Simulation summary

1. monoclinic ZrO2 (space group P21/c), C on O's site next to Ta on Zr's site, charge -1, on the O site with 4 Zr at 2.15 to 2.27 Å: r2SCAN net Bader charge of one oxygen atom located 4.7 Å from the centre of the defect -1.30 e, net Bader charge of one oxygen atom located 5.1 Å from the centre of the defect -1.31 e, net Bader charge of one zirconium atom located 5.3 Å from the centre of the defect 2.65 e
2. monoclinic hafnium oxide, complex formed by Si at the Hf position and Y at the Hf position (SiHf–YHf), net charge -1 e: r2SCAN Bader charge of one O atom 2.8 Å from the defect center (higher value of the 2 types at that distance) -1.31 e, net Bader charge of one oxygen atom located 2.9 Å from the centre of the defect -1.30 e, net Bader charge of one oxygen atom located 3.1 Å from the centre of the defect -1.30 e, net Bader charge of one oxygen atom located 3.3 Å from the centre of the defect -1.37 e, net Bader charge of one oxygen atom located 3.5 Å from the centre of the defect -1.51 e, net Bader charge of one oxygen atom located 3.8 Å from the centre of the defect -1.36 e
3. hydroxylated α-Al2O3(0001), with 15.3 bridging OH per nm², O atom (in a molecule with no bond to the surface; bonded to C; one of 3 alike) of intact adsorbed tricarbonyl(2,3-dimethylbutadiene)ruthenium, coverage 0.73 per nm²: r²SCAN on r²SCAN+rVV10 geometries Q_Bader of O (ground state) -1.15 e, Bader charge of O with the core hole (hole charge included) -0.68 e, Bader electrons gained by the adsorbate upon core-hole creation (overestimates the charge transfer) 0.06
4. bare Co(0001), O atom (bonded to S) of intact adsorbed MeSO3H, coverage 1.19 per nm²: r²SCAN on r²SCAN+rVV10 geometries (remark: at best metastable, as a reacted form is lower) Q_Bader of O (ground state) -1.30 e, Bader charge of O with the core hole (hole charge included) -0.76 e, Bader electrons gained by the adsorbate upon core-hole creation (overestimates the charge transfer) 0.40
5. added oxygen atom in amorphous W₂N, most stable site in one supercell, with W atoms at 2.09, 2.16, 2.22 and 2.25 Å: r2SCAN (remark: a most stable site has a host atom moved to another place, and a lower one may have been missed; a learned potential made the glass) q_Bader(O) -1.21 e, est. partial vol. of O 1.9 Å^3, maximum atomic displacement in the host (occurring for N) 2.82 Å
6. monoclinic gallium oxide, complex formed by Al at the Ga position and Hf at the Ga position (AlGa–HfGa), +1 charge state, on the gallium site with 6 oxygen neighbors between 1.94 and 2.07 Å: r2SCAN net Bader charge of one oxygen atom located 1.2 Å from the centre of the defect -1.39 e, net Bader charge of one oxygen atom located 1.4 Å from the centre of the defect -1.40 e, 2-atom average of the O net atomic charge (Bader) at 2.4 Å from the defect center -1.39 e, 2-atom average of the O net atomic charge (Bader) at 2.6 Å from the defect center -1.31 e, net Bader charge of one gallium atom located 2.8 Å from the centre of the defect 2.00 e, net Bader charge of one gallium atom located 3.0 Å from the centre of the defect 1.92 e
7. HfZrO₄ (HZO) (space group Pc), complex formed by Y at the Hf position and a H interstitial defect (Y_Hf–Hᵢ), polar orthorhombic phase, Hf and Zr in alternate (001) planes, charge 0, atom: O with 1 H at 0.98 Å, 1 Hf at 2.13 Å, 1 Zr at 2.31 Å and 1 Y at 2.34 Å, 1.0 Å from the defect: r2SCAN QTAIM atomic charge of O in the ground state -1.36 e, shift in the QTAIM atomic charge of O from its value in the defect-free crystal -0.04 e
8. rhombohedral lanthanum aluminate (space group R3̄c), complex formed by N at the O position and the Al vacancy (NO–VAl), net charge +2 e: r2SCAN 2-atom average of the O net atomic charge (Bader) at 1.7 Å from the defect center -0.75 e, net Bader charge of one oxygen atom located 2.5 Å from the centre of the defect -1.44 e, net Bader charge of one oxygen atom located 2.6 Å from the centre of the defect -1.45 e, net Bader charge of one aluminum atom located 2.6 Å from the centre of the defect 2.48 e, 2-atom average of the O net atomic charge (Bader) at 2.8 Å from the defect center -1.56 e, 4-atom average of the La net atomic charge (Bader) at 2.9 Å from the defect center 2.15 e
9. clean h-La₂O₃(0001) surface, surface O atom (bonded to 4 La; 0.9 Å below the adsorbate-free surface's top heavy atom; one of 3 alike) beside reacted hexafluorobutadiene (split into 3 × F (on La) and C4F3 (on La and O)), coverage 0.83 × 10¹⁴ cm⁻²: r²SCAN on r²SCAN+rVV10 geometries (remark: other products may be lower) Q_Bader of O (ground state) -1.36 e, spread of the O 1s initial-state shifts across like atoms (highest minus lowest) 0.11 eV
10. bare, unpassivated (100) MgO, surface O atom (bonded to 3 Mg, and to Al of the adsorbate; 0.3 Å above the adsorbate-free surface's top heavy atom) beside the adsorbed product of the step AlMe3 → AlMe2* + Me*, coverage 0.71 × 10¹⁴ cm⁻²: r²SCAN on r²SCAN+rVV10 geometries (remark: the product may have lower forms) Q_Bader of O (ground state) -1.70 e, Bader charge of O with the core hole (hole charge included) -0.98 e
11. ZrB2 (space group P6/mmm), interstitial O, most stable site, O next to 2 B: r2SCAN O Bader charge -1.74 e, volume of the O atom's Bader basin 8.7 Å^3
12. VSi2 (space group P6222), O trapped at a vacancy of V, O next to 3 Si: r2SCAN O Bader charge -1.73 e, volume of the O atom's Bader basin 10.8 Å^3